DFT results

formula	space group	theory	result
RbCeSe4	No. 125	r²SCAN	ΔE_f -1.37 eV atom⁻¹
ordered AgTe0.5Se0.5	No. 29	PBE	theoretical E_g^dir 0.50 eV